{"compound": "SV2Zr", "space_group": "Cmcm, no. 63", "system": "at the lattice parameters of ZrTi2S", "method": "PBEsol", "incompressibility [GPa]": 114}
{"compound": "CsBiSe2", "space_group": "R3m", "method": "PET-MAD-S 1.6 (machine-learned potential)", "incompressibility [GPa]": 32}